First-principles data

With HSE06 hybrid DFT, we obtain for the point defect Pt_Si in β-N4Si3 [P63/m, no. 176] (charge -3, spin 1/2, about C1 symmetry, nucleus: N with 3 Si at 1.70 to 1.82 Å, 3.02 Å from the atom with the most spin) an isotropic ¹⁴N hyperfine coupling a of 4.42 MHz, an axial ¹⁴N hyperfine coupling b (A∥ = a + 2b) of 0.61 MHz, a quadrupole coupling eQVzz/h of ¹⁴N of -2.04 MHz, a field-gradient asymmetry η of 0.15, a net spin on the atom (in its Voronoi cell) of 0.012 electrons and a net s spin on the atom (in its PAW sphere) of 0.002 electrons.

With r2SCAN meta-GGA, we obtain for the (S_O–As_Si) defect complex in quartz (O2Si) [P3221, no. 154] (charge state +1) a Bader charge of O (one atom 3.2 Å from the defect's centre) of -1.61 e, a Bader charge of Si (one atom 3.4 Å from the defect's centre) of 3.22 e, a Bader charge of O (one atom 3.5 Å from the defect's centre) of -1.61 e, a Bader charge of O (mean over 2 atoms 3.6 Å from the defect's centre) of -1.61 e, a Bader charge of Si (one atom 3.7 Å from the defect's centre) of 3.23 e and a Bader charge of O (one atom 3.7 Å from the defect's centre) of -1.62 e.

Calculations on interstitial H in amorphous In-Sn-Zn oxide (In:Sn:Zn = 3:1:2) (145-atom sample no. 4) with HSE06 (relaxed in HSE06) + transition-state theory with r²SCAN prefactors (remark: a learned potential made the glass; the activation energy is too high, to judge by measurements) yield a log10 of the defect's diffusivity in cm²/s (charge +1, at 100 °C) of -16.6, a log10 of the defect's diffusivity in cm²/s (charge +1, at 200 °C) of -13.5, a log10 of the defect's diffusivity in cm²/s (charge +1, at 300 °C) of -11.5 and a log10 of the defect's diffusivity in cm²/s (charge +1, at 400 °C) of -10.1.

Calculations on a shorted capacitor of wurtzite Al0.67Sc0.33N (0001) between Ti-ended TiN(111) electrodes (12 cation planes thick, ordered alloy with zigzag chains of the rarer cation, rock-salt TiN strained to fit the film, abrupt single-domain model) with RPBE on r²SCAN+rVV10 geometries (remark: the same calculation in r2SCAN+rVV10 missed its lab check; the electrode is strained by up to 5.6%; includes any change in the interface's bonding) yield a change in the electron barrier on polarization switching (pointing away from the electrode minus toward it) of -0.99 eV.

Calculations on the reaction Si-CH3 + HBr → Si-Br + CH4 of one molecule with one Si-CH3 bond in carbon-doped oxide (SiCOH) with two CH3 for every three Si (amorphous Si27C18O45H54 model) (representative scissile bond of 1.83 Å, attacked Si center bearing 3 O and 1 C, departing C bearing 3 H and 1 Si, angled 109°, 110° and 113° from that bond) with rev-vdW-DF2 on r²SCAN+rVV10 geometries (remark: the same calculation in r2SCAN+rVV10 missed its lab check on reaction energies; the glass is a bond-switching model) yield a reaction energy (from the free gas and the empty glass, with the by-product removed to the gas, negative if favourable) of -0.85 eV.

Calculations on BH3 adsorbed on bare NiAl(110) (coverage 1.08 per nm², intact) with vdW-DF2 (remark: the same calculation in r2SCAN+rVV10 missed its lab check) yield an adsorption energy (against half a free B2H6 molecule) of -0.04 eV.

With binary-encounter-Bethe (BEB) theory on Hartree-Fock orbitals with an ωB97M-V threshold, we obtain for gaseous Mo(OMe)3 (name: trimethoxomolybdenum) (remark: not checked against measurements; Hartree-Fock's electronic state may differ from DFT's) a total electron-impact ionization cross section at 8 eV of 0.0241 Å², a total electron-impact ionization cross section at 10 eV of 0.220 Å², a total electron-impact ionization cross section at 12 eV of 0.572 Å², a total electron-impact ionization cross section at 15 eV of 1.99 Å², a total electron-impact ionization cross section at 20 eV of 5.21 Å² and a total electron-impact ionization cross section at 30 eV of 10.6 Å².

With LDA on rescaled PBEsol geometries, we obtain for the type-B ledge (close-packed, with a triangular microfacet as its riser) on the (111)-oriented surface of Al3Sc (L12 structure, unreconstructed, one layer high, from the vicinal (221) surface with terraces 8.3 Å wide, second lowest-energy edge termination in PBEsol at midway chemical potentials, whose least coordinated atom is Al with 7 neighbours, with 0.33 fewer Sc atoms per period than the crystal and its terraces would have) (remark: the same calculation in r2SCAN+rVV10 missed its lab check) a step formation energy per period (chemical potentials midway between the pure elements' limits) of 593 meV, a step formation energy per length (chemical potentials midway between the pure elements' limits) of 103.8 meV/Å, a step formation energy per period (Al-rich, at pure Al's chemical potential) of 261 meV and a step formation energy per period (Sc-rich, at pure Sc's chemical potential) of 925 meV.